Simulation summary

Task: estimate the r2SCAN on HSE06 geometries result for the La-N pair (LaHf–NO) in HfZrO4 (hafnium zirconate) [Pc, No. 7] (polar orthorhombic phase, Hf and Zr in alternate (001) planes, charge +1, spin 1/2, on the O site with 2 Hf and 2 Zr at a mean 2.19 Å, about C1 symmetry, nucleus: Hf with 6 O at 1.97 to 2.27 Å and 1 N at 2.15 Å, 2.15 Å from the atom with the most spin) (remark: this charge is never the stable one).
Answer: net spin on the atom (in its Voronoi cell) -0.007 electrons

Task: estimate the r2SCAN+rVV10//rev-vdW-DF2 result for Rh(CH2CHCH2)(CO)2* → Rh(CH2CHCH2)(CO)* + CO* over RhAl(110) terminated by Al and Rh, Al(CH3) precoverage 4.0 nm⁻² (1.01 nm² cell) (remark: the same calculation in rev-vdW-DF2 missed its lab check on clean surfaces' barriers; an adsorbed state may be short-lived).
Answer: activation barrier from the adsorbed reactant 0.15 eV

Q: What does r2SCAN on HSE06 geometries give for an oxygen–yttrium divacancy (VO–VY) in bixbyite yttrium sesquioxide (charge 0, spin 1/2, on the Y site with 6 O at a mean 2.28 Å, about C1 symmetry, nucleus: Y with 6 O at 2.19 to 2.32 Å, 2.28 Å from the atom with the most spin) (remark: this charge is never the stable one; the isotropic part lacks core polarization)?
A: The isotropic ⁸⁹Y hyperfine coupling a is 8.02 MHz and the axial ⁸⁹Y hyperfine coupling b (A∥ = a + 2b) is 0.20 MHz.

Task: estimate the r2SCAN+rVV10 on r2SCAN geometries result for the recoil ejection of Cl from the surface of initially bare cubic TaN(100), then modified (N replaced by 3 Cl: 2.6 per nm²) (kick along the outward normal to the Cl atom, which has 1 Cl-Ta bond to the surface and is outermost, 0.77 nm² cell at 0 K) (remark: not checked against measurements; may be of another electronic state than r2SCAN's; r2SCAN probably overstates the slab's magnetism).
Answer: frozen-atom removal energy (to take neutral Cl far away with every atom frozen) 4.66 eV

Q: What does optB86b-vdW on r2SCAN geometries give for dissolved Cd in VN [P-6m2] (rich limits set by the pure elements or spontaneous vacancies, ignoring other compounds) (remark: the same calculation in r2SCAN missed its lab check; a structure wasn't relaxed in its final electronic state; this route is in doubt)?
A: The equilibrium activation energy of diffusion by V vacancies, from its most stable site (V-rich) is 6.75 eV, the equilibrium activation energy of diffusion by N vacancies, from its most stable site (V-rich) is 6.67 eV, the equilibrium activation energy of diffusion by V vacancies, from its most stable site (N-rich) is 4.01 eV and the equilibrium activation energy of diffusion by N vacancies, from its most stable site (N-rich) is 14.87 eV.

Task: estimate the DFT (PBEsol) result for S solute at the Ru(0001)∥bcc-Ta(110) CSL interface (one solute atom per 0.76 nm², matched at 6:5 surface cells, rotated by 19.5°, Ta strained by 0.2% and -1.8%) (remark: the same calculation in r2SCAN missed its lab check; an idealized interface, with no sites tried inside the Ta; the conductor would break within itself first).
Answer: Rice-Wang change in the work of separation per solute atom (negative if embrittling) (solute on the Ta fracture surface) -3.54 eV

Q: What does r2SCAN+rVV10 on rescaled r2SCAN geometries give for boron trapped by the silicon vacancy in MoSi2 (moly disilicide) [I4/mmm, No. 139] (B next to 5 Si and 5 Mo, including the vacancy's formation, B taken from α-rhombohedral B, removed Si referred to the pure element) (remark: not checked against measurements; vacancy energies converge slowly with the cell's size in this crystal)?
A: The solution energy (without zero-point energy) is 1.66 eV.

Q: What does RPBE on r2SCAN geometries give for yttrium in place of an tungsten atom in amorphous WSi2 (mean over sites) (remark: not checked against measurements; a learned potential made the glass)?
A: The substitution energy (against bulk Y and bulk W) is 0.27 eV.

Q: What does DFT (PBEsol) give for the band of the antisymmetric N-H stretch of NH2 bonded to Hf (one mode per cell) at the reacting site after the step O-HfBr3* + NH3 → O-HfBr2(NH2)* + HBr (earlier: HfBr4 binds at O-H and loses Br as HBr) on Q³ α-cristobalite SiO2(101) surface (4.9 SiOH nm⁻²) (1.6 nm² cell) (remark: not checked against measurements; another conformer than in r2SCAN+rVV10; the product may have lower forms)?
A: The infrared intensity (per cell, field normal to the surface) is 10 km/mol.

Task: estimate the PBEsol ΔSCF on HSE06 geometries result for a Ga atom (bonded to 3 N at 1.86 to 1.91 Å; 1.3 Å from the defect's centre; 1.0 Å into the GaN from the interface at the Ga face (0001) of GaN) at a Ga dangling bond (backed by three N) with added Cl (charge +2; 0.1 Å into the amorphous SiO2 from the interface at the Ga face (0001) of GaN) in a stack of SiO2 on the polar faces of GaN (remark: atoms' shifts narrowly missed their lab check; one small model of the interface; the passivant doesn't stay bonded at the defect; the defect has rebonded away from its first site).
Answer: core-level Ga 2p binding-energy shift (relative to the same atom without the defect) 2.12 eV, initial-state part of the Ga 2p shift (relative to the same atom without the defect) 2.17 eV and final-state (screening) part of the Ga 2p shift (relative to the same atom without the defect) -0.05 eV

Q: What does LAK with a full core hole on r2SCAN geometries give for an O atom (of a hydroxyl; neighbours Ga at 1.90 Å (which has 5 O), In at 2.08 Å (5 O); H at 0.966 Å; 0.97 Å from the defect) at interstitial H (charge +1; as a hydroxyl; nearest metals In at 2.5 Å, Ga at 2.5 Å, Ga at 2.7 Å, Ga at 3.1 Å and Ga at 3.1 Å) in amorphous In-Ga oxide (In:Ga = 1:1) (1 eV broadening, energy scale calibrated to ZnO's measured peak) (remark: not checked against measurements; a learned potential made the glass; includes a lasting rearrangement of the glass)?
A: The peak cross-section of the O K-edge absorption (1st of 3 peaks) is 1.33 Mb, the peak cross-section of the O K-edge absorption (2nd of 3 peaks) is 0.61 Mb and the peak cross-section of the O K-edge absorption (3rd of 3 peaks) is 0.56 Mb.

Q: What does HSE06 hybrid DFT give for Sn on Hf's site next to interstitial Cu in monoclinic HfO2 [P21/c] (charge +2, spin 1/2, about C1 symmetry, nucleus: O with 1 Cu at 1.93 Å, 2 Hf at 2.14 to 2.22 Å and 1 Sn at 2.15 Å, 1.93 Å from the atom with the most spin)?
A: The isotropic ¹⁷O hyperfine coupling a is -40.4 MHz, the axial ¹⁷O hyperfine coupling b (A∥ = a + 2b) is -15.6 MHz, the quadrupole coupling eQVzz/h of ¹⁷O is 3.76 MHz, the field-gradient asymmetry η is 0.57, the net spin on the atom (in its Voronoi cell) is 0.085 electrons and the net s spin on the atom (in its PAW sphere) is 0.005 electrons.

Task: estimate the HSE06 hybrid DFT result for the Si-vacancy pair (SiGa–VGa) in GaP (gallium monophosphide) (in its lowest form at each charge) (remark: not checked against measurements).
Answer: lowest principal value of the elastic dipole (positive if it expands the crystal) (charge -1, Fermi level at the valence band top) -12.7 eV, middle principal value of the elastic dipole (positive if it expands the crystal) (charge -1, Fermi level at the valence band top) -7.0 eV and highest principal value of the elastic dipole (positive if it expands the crystal) (charge -1, Fermi level at the valence band top) -5.5 eV

Q: What does LAK with a full core hole on r2SCAN geometries give for an O atom (neighbours Zn at 1.83 Å (which has 3 O), Zn at 1.86 Å (4 O), Zn at 1.91 Å (4 O); 2.89 Å from the defect) at an O vacancy (charge +2; the missing O was bonded to 1 In, 1 Ga and 1 Zn; nearest metals Zn at 2.2 Å, Ga at 3.0 Å, Zn at 3.4 Å, In at 3.4 Å and Zn at 3.4 Å) in low-density non-crystalline InGaZnO4 (mass density 5.24 g/cm³) (1 eV broadening, energy scale calibrated to ZnO's measured peak) (remark: such values missed their lab check; a learned potential made the glass; the structure isn't a minimum in HSE06; includes a lasting rearrangement of the glass)?
A: The onset of the O K-edge absorption (where the cross-section reaches 0.25 Mb) is 531.30 eV, the centroid of the O K-edge absorption (over 528 to 548 eV) is 538.58 eV, the peak energy of the O K-edge absorption (1st of 3 peaks) is 532.9 eV, the peak energy of the O K-edge absorption (2nd of 3 peaks) is 535.0 eV and the peak energy of the O K-edge absorption (3rd of 3 peaks) is 543.2 eV.

Q: What does BEEF-vdW on rev-vdW-DF2 geometries give for an ordered monolayer of the amine C6H7N (R-NH2 → RNH2*, R = phenyl) on bare tetragonal SrTiO3(001), SrO-ended (4.95 molecules per nm², 3 per cell) (remark: this kind of calculation missed its lab check; such changes were mostly too negative; protons moved, so the layer isn't quite the equation's product)?
A: The change in work function on coating (the step in the vacuum level, with no band bending) is 1.67 eV.

Q: What does RPBE give for a single Ta adatom on bare CoSi2(111), ending in a Si-Co-Si trilayer (remark: the same calculation in r2SCAN+rVV10 missed its lab check on barriers)?
A: The hopping diffusion barrier in the easiest direction is 2.333 eV.

Task: estimate the r2SCAN+rVV10 result for the etch step (*C)3Si• + SF6(g) → (*C)3SiF + SF5(g) (the dangling bond taking F from SF6) on hydrogen-terminated 4H-SiC(0001) with one Si-H bond per top-layer Si atom (0.98 nm² cell) (remark: this method missed its lab check on barriers; on the hexagonally stacked one of this polytype's two terraces; semilocal DFT tends to lower or remove radicals' barriers).
Answer: activation barrier (from the adsorbed state) 0.18 eV, transition-state energy (relative to the separated reactants) 0.03 eV, reverse barrier (from the adsorbed products) 2.63 eV and overall barrier (largest rise from any state to a later one, desorption included) 0.26 eV

Task: estimate the rev-vdW-DF2 result for c-[C(CH2)CHCHCHCH]* + O* → c-[C(CH)CHCHCHCH]* + OH* on Rh(100) (remark: this method missed its lab check).
Answer: activation barrier from the separately adsorbed reactants 1.44 eV

Task: estimate the rev-vdW-DF2 result for platinum incorporated substitutionally at one lattice site 4.0 Å into ferromagnetic nickel from its (111) surface (remark: this method missed its lab check on pure metals).
Answer: substitution energy (Pt taken from solid Pt, Ni returned to ferromagnetic solid Ni) -0.10 eV

Task: estimate the DFT (PBEsol) result for the band of the O-H stretch of OH bonded to Ga (5 modes per cell) at the reacting site before the step O-H* + MoO2Cl2 → O-MoO2Cl* + HCl on GaAs(110), with one OH on each top Ga and one H on each top As (1.4 nm² cell).
Answer: harmonic wavenumber (intensity-weighted mean) 3680 cm-1

Q: What does HSE06 hybrid DFT give for the Ca-N pair (CaZr–NO) in m-zirconium(IV) oxide (in its lowest form at each charge) (remark: not checked against measurements)?
A: The transition level above valence band (+2/+1) is 1.90 eV, the pressure coefficient of the transition level's height above the valence band (+2/+1) is -15 meV/GPa and the pressure coefficient of the transition level's depth below the conduction band (+2/+1) is 11 meV/GPa.

Task: estimate the ωB97M-V//ωB97X-D3(BJ) result for the gas-phase dissociative electron attachment e⁻ + Cu(acac)(py) → Cu(py) + acac⁻ (acac: acetylacetonato, py: pyridine) (remark: not checked against measurements).
Answer: thermochemical threshold energy at 0 K 1.42 eV

Q: What does HSE06 hybrid DFT give for an Al vacancy near the interface of Si3N4 on polar Al0.25Ga0.75N surfaces (5.8 Å into the Al0.25Ga0.75N from interface 1, the metal face, (0001), of Al0.25Ga0.75N against Si3N4, at a site bonded to 4 N) (remark: one site in one model; a metastable level; a broken-symmetry spin state; this method missed its lab check)?
A: The transition level above valence band of Al0.25Ga0.75N (+1/0) is 0.86 eV, the transition level below conduction band of Al0.25Ga0.75N (+1/0) is 2.87 eV, the transition level above valence band of amorphous Si3N4 (+1/0) is 0.03 eV and the transition level below conduction band of amorphous Si3N4 (+1/0) is 4.42 eV.

Task: estimate the r2SCAN meta-GGA result for an O atom (bonded to 1 In, 1 Ga and 2 Zn; 2.95 Å from the defect) at an O vacancy holding one H (charge -1; as H on metal; the missing O was bonded to 2 In and 1 Ga; nearest metals Ga at 1.6 Å, In at 1.6 Å, In at 2.8 Å, Ga at 3.2 Å and Zn at 3.5 Å) in amorphous phase of In-Ga-Zn-O with 2:1:2 cation stoichiometry (remark: not checked against measurements; a learned potential made the glass; it may ionize in a larger cell; metals trap two of the electrons, and in HSE06 such forms are almost never as stable as charge +1; without the cell's charged background, about 0.2 eV higher per unit of positive charge; with the core hole its sign may differ).
Answer: initial-state O 1s binding-energy shift (relative to its element's mean in the defect-free film) -0.02 eV and initial-state O 1s binding-energy shift (relative to the same atom without the defect) 0.01 eV